r2SCAN+D4 run on Cd2(OH)3F (Imm2) finished: V/N = 10.7 Å³ per atom
DFT (PBE) run on Ba2CuScS4 (Fddd) finished: theoretical density = 4.02 g cm⁻³, E_compound − E_competing phases = 166 meV per atom, energy of cohesion = 4.56 eV/atom
r2SCAN+U run on Zn2FeO3 (Imm2) finished: calculated E_gap = 0.11 eV
r2SCAN+rVV10 run on RbNaTi2O5 (Cm) finished: theoretical density = 3.43 g cm⁻³, E_compound − E_competing phases = 69 meV per atom, energy of cohesion = 5.78 eV/atom
r2SCAN+rVV10 run on RbCoOBr2 (Pbcm) finished: theoretical density = 4.18 g cm⁻³, E_compound − E_competing phases = 91 meV per atom, energy of cohesion = 3.65 eV/atom
r2SCAN meta-GGA run on Li4Ge (I4/m), native lithium interstitial finished: binding energy for single-Li insertion = 0.05 eV, insertion voltage V_ins (one Li atom added) = 0.05 V, volume occupied by a single inserted Li atom = 28.8 Å^3, net spin moment change of the simulation cell after inserting one lithium atom = 0.00 Bohr magnetons
r2SCAN meta-GGA run on Be2SiO4 (Imma) finished: bulk modulus = 244 GPa [experiment: Be2SiO4 (phenacite, R-3): bulk modulus = 212.8 GPa (single crystal, 298 K, adiabatic)]
r2SCAN+D4 run on orthorhombic Bi2Se3 (Pnma) finished: magnetic moment = 0.00 μB per atom